Computed values

Calculations on LiCa2YO4 (space group Fmm2, no. 42) with DFT-r2SCAN yield a volume of 13 Å³/atom. Calculations on CsLa2CuSe6 (space group C2/m) with DFT-r2SCAN yield a volume of 30 Å³/atom.